CoPt2Ni9 in P-3m1, +0.5% biaxial strain in the (0001) plane / PBEsol / out-of-plane strain normal to (0001): -0.332 %